Task: estimate the DFT (PBE) result for Li3MgTaO5 (P-1).
Answer: E_f -2.52 eV/atom

Task: estimate the r2SCAN+rVV10 result for La₂NiMnO₆ (P6₃/mmc, No. 194).
Answer: E_f -2.42 eV/atom

Task: estimate the r2SCAN+U result for LiVCl₃ (P-31m, No. 162).
Answer: E_f -1.76 eV/atom

Task: estimate the HSEsol result for PdTeCl (Pnma, No. 62).
Answer: E_f -0.57 eV/atom

Q: What does r2SCAN meta-GGA give for K₂PdS₂ (Immm, No. 71)?
A: The E_f is -1.08 eV/atom.

Q: What does r2SCAN+U give for BiNi₂BP₂O₁₀ (P2₁/m, No. 11)?
A: The E_f is -2.13 eV/atom.

Q: What does r2SCAN meta-GGA give for LiScSnO₄ (Imma, No. 74)?
A: The E_f is -2.60 eV/atom.

Task: estimate the DFT (PBE) result for NaCrGe₂O₆ pyroxene.
Answer: E_f -1.76 eV/atom

Task: estimate the r2SCAN meta-GGA result for Ba2TaO3(BO3) (Cc).
Answer: E_f -3.15 eV/atom

Task: estimate the DFT (PBE) result for Ba₂Bi₂O₂Se₃ (C2/m, No. 12).
Answer: E_f -1.53 eV/atom

Task: estimate the DFT (PBE) result for Sc₂SnTe (R-3m, No. 166).
Answer: E_f -0.87 eV/atom

Q: What does r2SCAN meta-GGA give for ScNbN₂ (R-3m, No. 166)?
A: The E_f is -1.74 eV/atom.